Ti<sub>2</sub>V<sub>2</sub>NiZn [#119] | HSE06 hybrid DFT (remark: doubtful: the cell and its end members may not have kept one structure) | excess enthalpy over a mechanical mixture of P4/mmm Ti<sub>4</sub>NiZn and P4/mmm V<sub>4</sub>NiZn: 110.8 meV per atom